r2SCAN+rVV10 gives the HgIn (01-12)/SrPd2 (111) interface a work of separation (WoS) of 2.06 J m⁻², a shortest film–substrate distance of 2.65 Å and a contact potential difference Φ(HgIn) − Φ(SrPd2) of 1.17 eV.
r2SCAN+rVV10 gives Ia-3 Sc2O3(110) on R-3c GaF3(10-14) a work of separation (WoS) of 2.10 J m⁻², a shortest film–substrate distance of 1.87 Å and an interfacial dipole of -4.27 eV.